First-principles data

r²SCAN+D3(BJ) run on MgCd3HgSeTe4 (#8) (remark: doubtful: it includes the strain energy of another functional's geometry) finished: enthalpy of mixing ΔH_mix from the Imm2 end members Cd4HgSeTe4 and Mg4HgSeTe4 = 6.081 meV per atom